Calculated properties

SiO(SeO3) (Pnma) / r2SCAN / r2SCAN high-frequency relative permittivity: 2.76